When an O atom (bonded to 3 In and 1 Zn; 3.62 Å from the defect) at an O vacancy with one H 3.1 Å away (charge -1; as H on metal; the missing O was bonded to 3 In; the metals nearest to the vacant site are In at 1.5 Å, In at 2.1 Å, In at 2.4 Å, Zn at 2.4 Å and In at 3.6 Å) in amorphous InZnO_x (In/Zn = 2/1) is calculated with HSE06 on r2SCAN geometries (remark: such values missed their lab check; a learned potential made the glass; it may ionize in a larger cell; metals trap two of the electrons, and in HSE06 such forms are almost never as stable as charge +1; includes a lasting rearrangement of the glass), the C_Q (e²qQ/h) of ¹⁷O is 3.04 MHz.

We ran r²SCAN on Y-site Al adjacent to Y-site Ge in cubic yttrium oxide (most stable configuration of each charge state) (remark: not checked against measurements) and found that its P_min (q = -1, EF at VBM), lowest principal value of the elastic dipole tensor Pij (P > 0 for expansion) is -10.4 eV, its elastic dipole P_mid (intermediate eigenvalue, positive for outward expansion of the crystal), charge -1, EF = VBM is -6.8 eV and its largest principal value of the elastic dipole tensor in charge state -1 with the Fermi level at the VBM (positive for lattice expansion) is -4.2 eV.

We ran HISS on In-site Tc in ZB indium phosphide (total spin moment of 2 μB in the +2 charge state and 1 μB in the +1 charge state) (remark: this method missed its lab check) and found that its double donor level (+2/+1) above Ev is 0.06 eV and its double donor level (+2/+1) below Ec is 1.67 eV.

We ran HSE06 on r2SCAN geometries on BP (F-43m) with C on 6.25% of the P sites (2.7×10²¹ cm⁻³) (periodic array of neutral dopants, at the undoped r2SCAN lattice, no spin-orbit coupling) (remark: not checked against measurements) and found that its no. of itinerant holes per dopant atom is 1 and its computed energy gap of the pure host crystal is 1.964 eV.